Simulation summary

* Zr2SeTe3 (space group P3m1), neutral tellurium vacancy (site 1 of 3), simulation box of 24 atoms: LDA density of states within about 0.4 eV of the Fermi energy 0.529 states/eV per atom
* SnSi7Ge3C5 (space group Cm): r2SCAN density of states within about 0.4 eV of the Fermi energy 0.111 states/eV per atom, VRH shear modulus G 78.86 GPa, VRH Young's modulus 196.1 GPa, highest Γ-point phonon frequency of the simulation cell 703.1 1/cm, Poisson's ratio (Hill) 0.243, aggregate compressional wave velocity VP 7.409 km/s
* molybdenum nitride MoN (space group P63/mmc), neutral native nitrogen interstitial, simulation box of 32 atoms: LDA density of states within about 0.4 eV of the Fermi energy 0.371 states/eV per atom
* C15 ZrV2, cobalt-for-vanadium substitution, on 1 of 16 sublattice sites: PBEsol density of states within about 0.4 eV of the Fermi energy 1.463 states/eV per atom
* MgCu2 intermetallic (space group Fd-3m), neutral antisite magnesium on the copper sublattice, simulation box of 24 atoms: r2SCAN density of states within about 0.4 eV of the Fermi energy 0.368 states/eV per atom
* WSiC2 (space group P3m1): PBEsol density of states within about 0.4 eV of the Fermi energy 0.378 states/eV per atom
* B2 IrAl, zinc-for-aluminum substitution, on 1 of 16 sublattice sites: LAK density of states within about 0.4 eV of the Fermi energy 0.146 states/eV per atom
* yttrium titanium silicide YTiSi (space group P4/nmm), vanadium-for-titanium substitution, 25% V-doped: revPBE density of states within about 0.4 eV of the Fermi energy 1.026 states/eV per atom
* titanium molybdenum phosphide TiMoP (space group Pmn21): WC density of states within about 0.4 eV of the Fermi energy 0.579 states/eV per atom
* Ti8Si7Ge (space group P2/m), As substituting for Si (site 5 of 5), 1 in 14: r2SCAN+D3(BJ) density of states within about 0.4 eV of the Fermi energy 0.529 states/eV per atom
* LiPdGa2 (space group Fm-3m): SCAN density of states within about 0.4 eV of the Fermi energy 0.218 states/eV per atom
* Si2CGe (space group R3m), antimony-for-silicon substitution (3-fold site), 12.5% Sb-doped: PBEsol density of states within about 0.4 eV of the Fermi energy 0.212 states/eV per atom
* yttrium rhodium boride YRh3B (space group R-3m), hafnium-for-yttrium substitution, on 1 of 7 sublattice sites: PBEsol (remark: doubtful) density of states within about 0.4 eV of the Fermi energy 0.498 states/eV per atom
* AuCu3-type YIn3: optB88-vdW density of states within about 0.4 eV of the Fermi energy 0.438 states/eV per atom
* SnSi2 (space group P3m1), neutral Sn vacancy (site 1 of 4), 36-atom cell: rSCAN density of states within about 0.4 eV of the Fermi energy 0.203 states/eV per atom
* Ta2AsP (space group Imm2), Se substituting for P, 20% Se: PBEsol+SOC (remark: doubtful: the average over energy may be far from the value at the Fermi level itself, and can even change the other way) density of states within about 0.4 eV of the Fermi energy 0.241 states/eV per atom
* hafnium zirconium titanium silicide HfZrTi2Si8 (space group Cm): rev-vdW-DF2 density of states within about 0.4 eV of the Fermi energy 0.289 states/eV per atom
* Co2IrPtNi4Si8 (space group Pm): WC density of states within about 0.4 eV of the Fermi energy 0.319 states/eV per atom
* TaNbAsP (space group Imm2): PBE density of states within about 0.4 eV of the Fermi energy 0.231 states/eV per atom
* titanium tantalum aluminum carbide TiTa2AlC2 (space group P3m1): PBEsol density of states within about 0.4 eV of the Fermi energy 0.332 states/eV per atom
* vanadium hafnium silicide V2HfSi (space group Fm-3m): PBE (remark: doubtful: the average over energy may be far from the value at the Fermi level itself, and can even change the other way) density of states within about 0.4 eV of the Fermi energy 1.140 states/eV per atom
* GeSi2C2Sn (space group I-4m2), phosphorus-for-tin substitution, on 1 of 5 sublattice sites: PBEsol density of states within about 0.4 eV of the Fermi energy 0.137 states/eV per atom
* CdSiAs2 (space group R3m), neutral Si vacancy, 28-atom cell: PBE+D3 density of states within about 0.4 eV of the Fermi energy 0.272 states/eV per atom
* Nb2W2S5Se3 (space group P3m1): r2SCAN (remark: doubtful) density of states within about 0.4 eV of the Fermi energy 0.350 states/eV per atom
* β-Ti3Au, copper-for-gold substitution, on 1 of 8 sublattice sites: r2SCAN density of states within about 0.4 eV of the Fermi energy 1.024 states/eV per atom
* silver subfluoride (Ag2F) (space group P-3m1), neutral F interstitial, 27-atom cell: PBE density of states within about 0.4 eV of the Fermi energy 0.116 states/eV per atom
* Au5Sn intermetallic (space group R32): r2SCAN (remark: doubtful) density of states within about 0.4 eV of the Fermi energy 0.245 states/eV per atom
* Mg4GaBi intermetallic (space group R-3m), silver-for-magnesium substitution (10-fold site), on 1 of 16 sublattice sites: PBE density of states within about 0.4 eV of the Fermi energy 0.179 states/eV per atom
* Ta2VCN2 (space group P3m1): AM05 density of states within about 0.4 eV of the Fermi energy 0.459 states/eV per atom
* IrO2 (space group Cmmm), under +1% of biaxial strain in the (110) plane: PBEsol density of states within about 0.4 eV of the Fermi energy 0.474 states/eV per atom
* D022 ZrAl3 (space group I4/mmm), neutral aluminum vacancy (site 2 of 2), simulation box of 36 atoms: PBE density of states within about 0.4 eV of the Fermi energy 0.458 states/eV per atom
* PtAu4 intermetallic (space group R-3m), zinc-for-platinum substitution, on 1 of 7 sublattice sites: rev-vdW-DF2 density of states within about 0.4 eV of the Fermi energy 0.334 states/eV per atom